Simulation summary

1. SnSi3 (No. 156): r2SCAN lattice constant a 4.024 Å, lattice constant c 20.06 Å, density 3.594 g/cm³, mean distance to the nearest neighbour 2.420 Å
2. alpha-Ta2C (P-3m1): r2SCAN lattice constant a 3.110 Å, lattice constant c 4.943 Å, density 15.00 g/cm³, mean distance to the nearest neighbour 2.190 Å; vs expt.: a = 3.091 Å (α, hexagonal), density = 15.1 g/cm³ (298 K)
3. Mg4VO5 (I4/m), spins parallel: PBEsol lattice constant a 6.672 Å, lattice constant c 4.237 Å, density 4.017 g/cm³, mean distance to the nearest neighbour 2.093 Å
4. Nb6Ti7Li2O30 (No. 143): HSE06 lattice constant a 5.123 Å, lattice constant c 23.28 Å, density 4.351 g/cm³, mean distance to the nearest neighbour 1.869 Å, shortest distance from Li to its first shell of neighbours 1.927 Å, longest distance from Li to its first shell of neighbours 2.042 Å